Computed values

Tl2CuCdCl5 (Cmc21) was studied in r2SCAN+rVV10, where its mean Bader basin volume (Tl) equals 29.0 Å³, its mean Bader basin volume (Cu) equals 14.9 Å³, its mean Bader basin volume (Cd) equals 16.0 Å³ and its mean Bader basin volume (Cl) equals 28.1 Å³. Within r2SCAN+rVV10, RbGe3P3 (Pmc21) is found to have an electron mass (along c) of 0.35 m_e, an electron mass (along a) of 0.46 m_e and an electron mass (along b) of 0.88 m_e. Within r2SCAN+rVV10, C5H16N2O11S2U (P-1) is found to have a bulk modulus of 32 GPa. Within r²SCAN, Na4Zn2SnGe (Amm2) is found to have an interband ε2 (0.5 eV) of 2.0, an interband ε2 (0.75 eV) of 2.8, an interband ε2 (1 eV) of 3.6, an interband ε2 (1.25 eV) of 7.4, an interband ε2 (1.5 eV) of 11 and an interband ε2 (2 eV) of 24. Within r2SCAN+rVV10, Bi3SnSe6 (P21/m) is found to have a volume of 29.1 Å³/atom. NdNiGa2 (Cmmm) was studied in r²SCAN, where its bulk modulus equals 98 GPa. Cr2VTe6 (C2/m) was studied in r2SCAN+rVV10, where its states at Fermi level with spin-orbit coupling equals 0.41 per eV per atom. Within r2SCAN+rVV10, CsScTe2 (R-3m) is found to have a distance to the next valence band of 0.00 eV. ZnGa6Al (Amm2) was studied in r²SCAN, where its electrons per atom (filled shells, Zn 3d) equals 9.9, its band centre from the Fermi level (filled shells, Zn 3d) equals -7.84 eV, its electrons per atom (filled shells, Ga 4s) equals 1.2, its band centre from the Fermi level (filled shells, Ga 4s) equals -5.82 eV, its electrons per atom (filled shells, Ga 4p) equals 2.0 and its band centre from the Fermi level (filled shells, Ga 4p) equals -4.24 eV. Within r2SCAN shifted to the HSE06 gap, CsNaZnH4 (P21/m) is found to have a refractive index at long wavelengths of 1.75, an electronic permittivity of 3.05, a refractive index at 589 nm of 1.79, a birefringence at long wavelengths of 0.016, a birefringence at 589 nm of 0.016 and a Abbe number of 24. Within r²SCAN, Ir3InB (Pm-3m) is found to have an electrons per atom (filled shells, B 2p) of 2.6 and a band centre from the Fermi level (filled shells, B 2p) of -6.07 eV. BaGa2Si2 (Pnma) was studied in r²SCAN, where its states at the Fermi level equals 0.11 per eV per atom.